Ba4InBi8 [Pmm2] / r2SCAN+rVV10 / volume 36 Å³/atom